{"formula": "clean Si(001)-2×1", "case": "band of the torsion of BH2 bonded to Si (one mode per cell) at the reacting site after the step BH3(g) → BH2* + H* (at the two atoms of one dimer (bare Si and bare Si)), 2.4 nm² cell", "xc": "r2SCAN+rVV10", "remark": "not checked against measurements; the product may have lower forms", "infrared intensity (per cell, field normal to the surface) [km/mol]": 0.0}
{"formula": "bare Ru(0001)", "case": "band of the C-C stretch of CH bonded to two C and Ru (mixed with the skeletal bend at Ru bonded to two C and 9 Ru; bend of CH bonded to two C and Ru; the 3rd highest in wavenumber of 4 such; one mode per cell) at the reacting site after the step C5H5* → C5H4* + H* (earlier: Cp is adsorbed alone), 1.0 nm² cell", "xc": "r2SCAN+rVV10", "remark": "not checked against measurements; the product may have lower forms", "infrared intensity (per cell, field normal to the surface) [km/mol]": 0.6}
{"formula": "clean β-Si₃N₄(0001) slab", "case": "band of the symmetric Si-C stretch of CH3 bonded to Si (one mode per cell) at the reacting site after the step SiMe3(NMe2) → SiMe3* + NMe2*, 1.5 nm² cell", "xc": "PBEsol", "remark": "not checked against measurements; the product may have lower forms", "infrared intensity (per cell, field normal to the surface) [km/mol]": 0.1}
{"formula": "hydroxylated monoclinic HfO2(-111), with 2.3 terminal OH and 2.3 bridging OH per nm²", "case": "band of the C-C stretch of CH3 bonded to C (mixed with the rock of CH3 bonded to C; bend of CH bonded to two C and Ru; the lower in wavenumber of 2 such; one mode per cell) at the reacting site after the step O-H* + Ru(EtCp)(dmpd) → O-Ru(EtCp)* + Hdmpd (dmpd = 2,4-dimethylpentadienyl), 1.3 nm² cell", "xc": "r2SCAN+rVV10", "remark": "not checked against measurements; the product may have lower forms", "infrared intensity (per cell, field normal to the surface) [km/mol]": 0.0}